First-principles data

Pd on Ti's site in tetragonal SrTiO3 (I4/mcm) (charge -2, spin 1, about Ci symmetry, nucleus: Ti with 6 O at 1.80 to 2.02 Å, 3.9 Å from the atom with the most spin, mean of 4 alike) was studied in DD-PBE0 on HSE06 geometries (remark: not checked against measurements; some of the distortion may be the host's own), where its ⁴⁷Ti quadrupolar coupling constant equals -28.1 MHz.
Within HSE06 hybrid DFT, the Al<sub>Ga</sub>–Mn<sub>Ga</sub> pair in wurtzite gallium nitride (P6<sub>3</sub>mc) (spin-5/2 center with charge -1 and roughly C1 symmetry) is found to have a total net spin on aluminum atoms of 0.01 electrons, a total net spin on gallium atoms of 0.10 electrons, a total net spin on manganese atoms of 4.57 electrons and a total net spin on nitrogen atoms of 0.32 electrons.
The etch step (*O)2Si(OH)2 + HF(g) + H2O(g) → (*O)SiF(OH)2 + *OH + H2O(g) (HF breaking the Si-O back bond, with H2O as the proton's relay) on amorphous SiO<sub>2</sub> (4.1 OH/nm²) (Si site, starting Si-O bonds (Å): 1.60, 1.63, 1.64, 1.64, cell 1.45 nm²) was studied in transition-state theory on r2SCAN+rVV10 (remark: this method missed its lab check on barriers; one patch of a glass that a learned potential made; one site of one small amorphous model; the surface is metastable, as it has a lower form), where its lg(k/s⁻¹) at 25 °C, reactant already adsorbed equals -1.8, its lg(k/s⁻¹) at 250 °C, reactant already adsorbed equals 3.8 and its lg(k/s⁻¹) at 600 °C, reactant already adsorbed equals 6.8.
Within rev-vdW-DF2, CH<sub>2</sub>NH adsorbed on Al-terminated D023-ZrAl<sub>3</sub>(110) is found to have a d<sub>min</sub>(C–Al), adsorbate C to surface Al of 2.01 Å, a d<sub>min</sub>(N–Al), adsorbate N to surface Al of 1.89 Å, a d<sub>min</sub>(N–Zr), adsorbate N to surface Zr of 2.46 Å, a d(C–H) in the adsorbate of 1.10 Å, a d(C–N) in the adsorbate of 1.49 Å and a d(N–H) in the adsorbate of 1.03 Å.
Within LC-ωPBE-D3(BJ)/SMD//B3LYP-D4 with no outer waters and a literature proton hydration energy, H⁺ release from aqueous [Pb(C<sub>6</sub>H<sub>5</sub>O<sub>2</sub>)(H<sub>2</sub>O)<sub>2</sub>]⁺ to form dissolved [Pb(C<sub>6</sub>H<sub>4</sub>O<sub>2</sub>)(H<sub>2</sub>O)<sub>2</sub>] (ligand, in any protonation state: catecholate) (remark: the same calculation in ωB97M-V/SMD missed its lab check; the method's mean absolute error on like measurements is 4.1 log units) is found to have a −log K<sub>a</sub> at 25 °C of 5.6.
Within ωB97M-V/C-PCM//B3LYP-D4, hydrolysis of the Ga–N bond in the GaN cluster model GaF<sub>2</sub>(H<sub>2</sub>O)-NHGa(OH)<sub>2</sub>(H<sub>2</sub>O) by H2O in aqueous solution (hydrolytic cleavage in neat water with 3 additional explicit waters) (remark: this method missed its lab check; the metal has fewer neighbors than in many solids, so may react far more easily than its film; the metal may hold too few waters; ωB97M-V's barriers on metals are below measured ones; forms with a further bridge, which can be much lower, were left out) is found to have a free energy of activation ΔG<sub>act</sub> (25 °C, max. rise from reactants or any prior minimum) of 40.9 kJ/mol and a decadic logarithm of the Eyring–Polanyi rate per bond in s⁻¹ at 25 °C in neat water of 5.6.
polar orthorhombic Hf<sub>0.25</sub>Zr<sub>0.75</sub>O<sub>2</sub> (space group 29) with cation-site Gd at 6.25% and compensating O vacancies on 1.56% of the O sublattice (relaxed lattice parameters and positions (zero stress), one Zr<sub>23</sub>Hf<sub>7</sub>Gd<sub>2</sub>O<sub>63</sub> SQS, no configurational averaging) was studied in HSE06 hybrid DFT (remark: not checked against measurements), where its unit-cell parameter a equals 5.281 Å, its b lattice parameter equals 5.071 Å and its lattice constant c equals 5.110 Å.
a Si dangling bond (backed by three Si) near the interface of HfO2 on Si(001) (0.6 Å into the Si from interface 1, the upper (001) face of Si against HfO2, total charge 0, reaction: Si-F + H2O → Si-OH + HF) was studied in HISS + transition-state theory with a kT/h prefactor (remark: one path at one site in one model; the bonds that change differ from those named; an end point may not be fully relaxed; more than one step, with one saddle converged; not checked against measurements), where its log10 of the ZPE-corrected forward rate constant in s⁻¹ at 125 °C equals 0.4 and its log10 of the ZPE-corrected forward rate constant in s⁻¹ at 400 °C equals 5.7.
Within r2SCAN+rVV10 on rev-vdW-DF2 geometries, an ordered monolayer of the carboxylic acid C12H25NO2 (R-COOH → RCOO* + ½ H2, R = 11-aminoundecyl) on bare TiN(100) (4.48 molecules per nm², 2 per cell) (remark: not checked against measurements) is found to have a reaction energy per molecule relative to the uncoated surface and gas-phase molecules (negative = favorable) of -3.50 eV and a substrate workfunction (WF) before SAM deposition of 2.78 eV.
Within HSE06 hybrid DFT, the Hf<sub>Al</sub>–V<sub>O</sub> pair in α-alumina (charge 0, spin 1/2, about C1 symmetry, nucleus: O with 4 Al at 1.84 to 1.98 Å, 3.15 Å from the atom with the most spin) is found to have a p-orbital spin population in the atom's PAW sphere of 0.015 electrons.
Within r2SCAN meta-GGA, C<sub>i</sub> in bixbyite yttrium oxide (lowest-energy state along the hop path) (remark: a rival form or path lies close; not checked against measurements) is found to have a ΔV<sub>rel</sub> (q = -2, E<sub>F</sub> = E<sub>V</sub>) of 12.2 Å3 and a relaxation volume in charge state -2 with the Fermi level at the conduction band minimum of 3.5 Å3.
the reaction AlH(CH3)2* → Al(CH3)2* + H* on Al/Sc-terminated Al3Sc(111) precovered with 2.5 acac per nm² (2.03 nm² cell, acac: acetylacetonate) was studied in rev-vdW-DF2 (remark: this method puts whole depositions too far uphill), where its reaction energy for separately adsorbed reactants and products equals -0.65 eV.
One triplet O2 molecule in Al<sub>3</sub>O<sub>3</sub>N in non-crystalline form (site of lowest insertion energy in one supercell, nearest atom of the unperturbed glass 2.13 Å from its center, tightest contact O–Al 2.28 Å) was studied in r2SCAN+rVV10 (remark: not checked against measurements; a learned potential made the glass; bonds of the glass change; the search can miss sites where the gas takes an electron or reacts; the gas is partly an ion, which semilocal DFT favours), where its insertion energy (from the gas phase, negative when bound) equals 1.29 eV and its vibrational zero-point contribution to the solution energy E<sub>sol</sub> equals 0.06 eV.
the second transition state of water attack on the SiO<sub>2</sub> model cluster Si(OH)<sub>3</sub>-OSi(OH)<sub>3</sub> in aqueous solution (Si–O cleavage pathway) (6 further explicit waters, in pure water, associative path; at this point: H transfer) was studied in B3LYP-D4/C-PCM, where its silicon–oxygen separation along the bond to the leaving group equals 1.695 Å and its imaginary-mode frequency ν<sub>i</sub> (magnitude) equals 532 1/cm.
Within HISS, interstitial O near the interface of HfO<sub>2</sub>/SiO<sub>2</sub> on Si(110) (0.0 Å into the amorphous SiO2 from interface 1, the upper (110) face of Si against SiO2, bonded to 2 Si at charge +2, bonded to 2 Si at charge 0, Fermi level at the VBM of Si, against O2 molecules) (remark: one site in one model; not checked against measurements) is found to have a formation energy, charge state 0 of -4.42 eV.
the bond scission HCOOH(a) → COOH(a) + H(a) on Mo(321) with an ethylbenzene adlayer of 1.2 molecules/nm² (1.67 nm² cell, PhEt: ethylbenzene) was studied in RPBE//rev-vdW-DF2 (remark: the clean surface's cell may differ in width), where its ΔΔE_TS (covered − clean, each vs. gas phase) equals 0.14 eV.
Within r2SCAN with a full core hole, an O atom (neighbours In at 2.05 Å (which has 5 O), In at 2.09 Å (5 O), In at 2.21 Å (6 O)) in amorphous indium-zinc oxide (1:1 In:Zn) (quenched sample no. 7, free of defects, convolved with a 1 eV broadening function, energies calibrated on the observed peak of ZnO) (remark: such values missed their lab check; a learned potential made the glass) is found to have a photon energy at which the O K-edge absorption cross section first reaches 0.25 Mb of 530.97 eV, a normalized first moment of the O K-edge XAS spectrum over 528–548 eV of 538.25 eV, an O K-edge XAS peak position (1st of 4 peaks) of 533.5 eV, an energy of the 2nd of 4 maxima in the oxygen K-edge X-ray absorption spectrum of 536.7 eV, an E<sub>peak</sub> (O K-edge absorption, peak 3 of 4) of 538.9 eV and an O K-edge NEXAFS peak position (4th of 4) of 545.3 eV.
the reaction Hf(NH3)I3* → HfI3* + NH3* on Hf/N-terminated HfN(100) was studied in harmonic transition-state theory on RPBE//rev-vdW-DF2 (remark: a lower minimum than the products' lies just after the saddle), where its log10 k<sub>b</sub> (s⁻¹ per site, unit coverages) at 300 °C equals 7.0.
the carbon-depositing step CCCHCC* → CCHCC* + C* on mixed aluminum/ruthenium-terminated RuAl(110) was studied in rev-vdW-DF2 (remark: this method missed its lab check), where its activation energy (E<sub>a</sub>) relative to the adsorbed reactant state equals 1.62 eV.
the reaction Ru(PhEt)(chd)* → Ru(chd)* + PhEt* on Ru(0001) precovered with 7.5 CO per nm² (1.59 nm² cell, PhEt: ethylbenzene, chd: 1,3-cyclohexadiene) was studied in r2SCAN+rVV10//rev-vdW-DF2 (remark: the same calculation in rev-vdW-DF2 missed its lab check on clean surfaces' barriers; any barrier to entering the layer is left out; DFT didn't follow the whole path; the saddle is mainly another motion than the bond's breaking), where its E<sub>TS</sub> relative to the gas-phase reactant equals -1.19 eV.
Within HSE06 on r2SCAN geometries, a Zn atom (neighbours O at 1.93, 1.97, 2.23 and 2.35 Å; H at 1.66 Å; nearest metal Ga at 2.76 Å; 1.66 Å from the defect) at interstitial H (charge -1; as H on metal; nearest metals Zn at 1.7 Å, Ga at 1.8 Å, Zn at 2.6 Å, Ga at 2.7 Å and Zn at 2.7 Å) in amorphous Ga-Zn oxide (Ga:Zn = 1:1) (remark: such values missed their lab check; a learned potential made the glass; usually not the lowest form at this charge) is found to have a ⁶⁷Zn quadrupolar coupling constant C_Q of -23.8 MHz and a η<sub>Q</sub> of 0.86.
the gas-phase dissociative ionization e⁻ + Y(vinyl)3 → Y(vinyl)2⁺ + C2H3 + 2 e⁻ was studied in PBE0-D3(BJ)//ωB97X-D3(BJ) (remark: not checked against measurements), where its thermochemical threshold E<sub>th</sub>(0 K) equals 8.66 eV.
polar orthorhombic (Pca21) Hf0.5Zr0.5O2 with uncompensated vacancies on 1.56% of the O sites ((111) film at +2% biaxial strain, one quasi-random Hf16Zr16O63 cell, uniform polarization reversal through the tetragonal structure) was studied in DFT (PBEsol) (remark: not checked against measurements), where its activation barrier for ferroelectric switching equals 44.4 meV per formula unit, its energy of the polarization-reversed state with respect to the starting state, for a fixed dopant arrangement equals -4.0 meV per formula unit and its ½ΔP on switching, c-axis component equals 49.9 μC cm⁻².
Within transition-state theory on RPBE with r2SCAN+rVV10's prefactor, a single Cu adatom on Pt(111) under 3% of biaxial compression (remark: not checked against measurements) is found to have a site-to-site jump frequency per path along the easiest direction at 25 °C of 1.1e+10 s⁻¹, a site-to-site jump frequency per path along the easiest direction at 100 °C of 3.3e+10 s⁻¹ and a site-to-site jump frequency per path along the easiest direction at 250 °C of 1.1e+11 s⁻¹.